Calculated properties

According to r²SCAN+SOC, the point defect Ge(Si) (site 1 of 5) in Si9Sn (space group Cm, no. 8) (substitution level 1/27) (remark: doubtful: it includes the strain energy of another functional's geometry) has a substitution energy of 0.01 eV.
At the DFT (PBEsol) level, a (110) slab of PdSc (around 9 Å in thickness) shows a lattice constant a of 4.444 Å, a lattice constant b of 5.178 Å, a mean distance to the nearest neighbour of 2.668 Å and a height between the outermost atoms of 8.172 Å.
At the MACE-MPA-0 (machine-learned potential) level, La2O6SnSr (space group P21/c, no. 14) shows a shear modulus (Hill average) of 39.43 GPa, a Young's modulus (Hill average) of 101.3 GPa, a Poisson's ratio (Hill average) of 0.285, a longitudinal speed of sound in a polycrystal of 4.694 km/s, a transverse speed of sound in a polycrystal of 2.573 km/s and an elastic Debye temperature of 337.7 K.
At the DFT (PBEsol) level, the point defect V(Mg) (q = 0) in La2MgOY (space group P4/mmm, no. 123) (supercell size: 40 atoms, reference: pure elements) shows a defect formation energy of 1.90 eV.
At the r2SCAN meta-GGA level, the point defect V(Pt) (q = 0) (next to 2 Ag, 8 Pt and 2 Zr) in AgPt6Zr (space group P4/mmm, no. 123) (32-atom simulation cell) shows a density of states within about 0.4 eV of the Fermi level of 0.724 states/eV per atom.
At the r²SCAN+rVV10 level, the (101) surface of Nb4VMn5 (space group P4/mmm) (8.8 Å film) shows a density of states within about 0.2 eV of the Fermi level of 0.699 states/eV per atom.
At the MACE-MPA-0 (machine-learned potential) level, CaSr4Te5(110) (space group I4/mmm, no. 139) (d_slab = 6.6 Å) shows a surface energy of 0.28 J/m2.
According to HSE06 hybrid DFT, Cu2HfSe3 (space group C2/m, no. 12) has a calculated band gap of 1.39 eV.
According to HSE06 hybrid DFT, Pu substituting for U in K4BaU3O12 (space group Im-3m) (1 in 6) has a calculated gap between filled and empty levels of 2.795 eV, a net spin moment of the cell of 2 μB and a largest spin moment on one atom of 2.414 μB.
At the DFT-LDA level, Ga3Y(111) (space group Pm-3m, no. 221) (d_slab = 7.3 Å) shows a work function of 3.93 eV.
According to HSE06 hybrid DFT, AsLa2O2PPd2 (space group P4mm, no. 99) has a density of states within about 0.4 eV of the Fermi level of 0.268 states/eV per atom.
At the rMS-RPBEl level, Pt substituting for Al in Ti2AlN (space group P63/mmc) (12.5% Pt) shows a density of states within about 0.4 eV of the Fermi level of 0.421 states/eV per atom.
According to r2SCAN meta-GGA, GaIrZn (space group P-62m, no. 189) has a lattice constant a of 7.106 Å, a lattice constant c of 2.996 Å, a density of 12.45 g/cm³, a mean distance to the nearest neighbour of 2.583 Å and a shortest distance between two atoms of 2.538 Å.
At the WC level, the (100) surface of SrSnS2 (space group Pmn21) (8.3 Å film) (remark: doubtful: it includes the strain energy of another functional's geometry) shows a surface energy of 0.60 J/m2.
According to r2SCAN meta-GGA, AlGaRu (space group Fdd2, no. 43) has an energy of formation of -0.63 eV/atom.
According to HSE06 hybrid DFT, Bi2NaO6Ru(001) (space group P21/c, no. 14) (d_slab = 12.0 Å) (remark: not the ground state) has a surface energy of 0.63 J/m2.